Calculated properties

V4W2Ga3C3 (C2/c, monoclinic) was studied in DFT (r2SCAN), where its mean atomic volume equals 12 Å3/atom. Au8Zn2Ga (C2/m, monoclinic) was studied in DFT (r2SCAN), where its Au 5d orbital occupancy per atom equals 9.7, its Au 5d-band center vs. EF (occupied states) equals -4.69 eV, its Zn 3d orbital occupancy per atom equals 10, its Zn 3d-band center vs. EF (occupied states) equals -7.76 eV, its Ga 4s orbital occupancy per atom equals 1.4 and its Ga 4s-band center vs. EF (occupied states) equals -6.69 eV.